Calculated properties

At the r2SCAN level, the interstitial-substitutional H-P pair (P on the Cu site) in cubic Cu (space group Fm-3m, cubic) (3.16 Å pair in a 108-site cell, 3 host atoms common to both first shells, H–Cu coordination number 6) shows a change in the relaxation volume on pairing of 0.4 Å³, a largest displacement of a host atom of 0.04 Å, a Bader charge of H of -0.29 e, a shortest H-Cu distance of 1.83 Å, a Bader charge of P of -0.58 e and a shortest P-Cu distance of 2.48 Å.